evGW@r²SCAN run on C6H10O3 in P3_2, at 4 GPa finished: calculated band gap = 8.7 eV